First-principles data

We ran r²SCAN on Ge interstitial migration in rhombohedral perovskite AlLaO3 (path: the lowest for long-range travel, charge 0) (remark: rough, as the host's stress is far from linear; depends on the cell's size; a rival form or path lies close; not checked against measurements) and found that its E_m(ΔV/V_0 = -1.5%, hydrostatic strain) is 2.162 eV, its E_m(ΔV/V_0 = +1.5%, hydrostatic strain) is 1.638 eV and its diffusion barrier at +2% equibiaxial strain in the (001) plane is 1.170 eV.
When Sb migration by the vacancy mechanism in 3C-SiC in F-43m (path: the lowest for long-range travel, on Si's site, paired with a vacancy of Si, charge 0) is calculated with r²SCAN (remark: a rival form or path lies close; not checked against measurements), the E_m(ΔV/V_0 = -1.5%, hydrostatic strain) is 4.817 eV, the E_m(ΔV/V_0 = +1.5%, hydrostatic strain) is 4.333 eV, the diffusion barrier with +2% equibiaxial strain applied in the (001) plane (most favourable orientation) is 3.977 eV, the migration energy at -1% strain under uniaxial stress along [110], most favorable orientation is 4.655 eV and the migration energy at +1% strain under uniaxial stress along [110], most favorable orientation is 4.510 eV.